Simulation summary

Q: What does r²SCAN+rVV10 with HSE06 band edges give for Au(111) (Fm-3m) on top of ZnSe(111)A (F-43m), fit 3 (remark: this method failed a lab check: a barrier's change between two metals on one substrate)?
A: The ΦBn is 1.36 eV and the ΦBp is 0.979 eV.
In the lab, Au on ZnSe shows a Schottky barrier for electrons of 1.36 eV (300 K, n-type) and a Schottky barrier for holes of 1.34 eV (interface Fermi level above valence band maximum).

Q: What does r²SCAN+rVV10 with HSE06 band edges give for Fm-3m SrF2(111) on P63/mmc CaIn2P2(0001)?
A: The valence band offset ΔEv (positive if lower in the substrate) is -5.41 eV and the conduction band offset ΔEc (positive if lower in the substrate) is 2.52 eV.

Task: estimate the r2SCAN result for HfGe (Cmcm).
Answer: formation energy from the elements -0.68 eV/atom

Q: What does r2SCAN give for Y2O4 (P21/c)?
A: The mass density is 5.17 g/cm3, the energy relative to the most stable decomposition products is 21 meV per atom and the cohesive energy per atom is 6.48 eV/atom.

Q: What does r2SCAN give for Zr8Hf3ScCsN16 (P-3m1)?
A: The atomic volume is 18.5 Å³/atom.

Task: estimate the r²SCAN+rVV10 with HSE06 band edges result for PbF2(111) (Fm-3m)/MgI2(0001) (P-3m1).
Answer: valence band offset ΔEv (positive if lower in the substrate) -0.704 eV and conduction band offset ΔEc (positive if lower in the substrate) 0.586 eV

Task: estimate the r²SCAN+rVV10 result for a film of Ti3AlN(100) (Pm-3m) on MgAl2O4(100) (Fd-3m).
Answer: shortest interatomic distance across the interface 1.87 angstrom

Task: estimate the r²SCAN+rVV10 result for V(110) on top of Nb2C(0001).
Answer: separation work 5.13 J/m², adhesion energy Wad (capped at twice the metal's surface energy) 5.13 J/m², Young's contact angle 40.9 ° and interfacial distance 2.39 angstrom

Q: What does r²SCAN+rVV10 give for a film of Xe(111) (Fm-3m) on CaMg2As2(0001) (P-3m1)?
A: The ideal work of separation (W_sep) is 0.172 J/m², the shortest interatomic distance across the interface is 3.37 angstrom and the interface dipole potential step ΔV is -0.867 eV.

Q: What does r2SCAN give for Zn2Sc6N (R-3)?
A: The magnetization M is 0.00 μB per atom.

Q: What does r²SCAN+rVV10 give for a film of CaF2(110) (Fm-3m) on SrBi2O4(100) (C2/m)?
A: The ideal work of separation (W_sep) is 0.336 J/m², the shortest interatomic distance across the interface is 2.56 angstrom and the interface dipole potential step ΔV is 0.236 eV.

Q: What does r²SCAN+rVV10 with HSE06 band edges give for BN(110) (F-43m)/GaN(110) (F-43m)?
A: The valence band offset ΔEv (positive if lower in the substrate) is 0.681 eV and the conduction band offset ΔEc (positive if lower in the substrate) is 3.47 eV.